Simulation summary

Q: What does DFT (LDA) give for Cd4SnS6 (#9)?
A: The hole conductivity effective mass (directional harmonic mean) is 0.474 mₑ.